Al1 Cu2 Ga1 O4 in P-3m1, 8 GPa
functional: PBEsol
lowest optical phonon at the zone centre (negative if imaginary): 55.06 cm⁻¹
mean lattice thermal conductivity at 300 K: 46.98 W/(m K)
lattice thermal conductivity across the c axis at 300 K: 41.93 W/(m K)
lattice thermal conductivity along the c axis at 300 K: 57.10 W/(m K)
mean lattice thermal conductivity at 300 K with a single isotope of each element: 47.83 W/(m K)

CaTl2Cl4 in C2/m
functional: PBEsol
bulk modulus: 13 GPa

Ag1 Cu4 Pt4 Ti1 in Pmmm, -4.5% (100) biaxial strain
functional: r2SCAN
lowest optical phonon at the zone centre (negative if imaginary): 47.26 cm⁻¹

Al2 C1 Fe1 Mn1 Y1 in Pmmm
functional: PBEsol
net magnetic moment: 0.1 μB/atom

O9 Sr3 W2 in R-3m
functional: SOGGA11
mean electronic relative permittivity: 4.514
long-wavelength refractive index (mean over directions): 2.125
birefringence (extraordinary less ordinary index): -0.119

Au1 Ga1 V4 in Cmmm
functional: MACE-MPA-0 (machine-learned potential)
lowest optical phonon at the zone centre (negative if imaginary): 44.09 cm⁻¹

Cd2 Pb1 S1 Te2 in P3m1
functional: LDA
volume: 32 Å³/atom

Nb1 Ti2 in Fd-3m
functional: PBEsol
spin polarisation near the Fermi level: 1.18 %
elastic constant C11: 122.4 GPa
elastic constant C12: 92.21 GPa
elastic constant C44: -5.16 GPa
largest spin moment on one atom: 0.415 μB
Drude plasma energy (mean over directions): 3.639 eV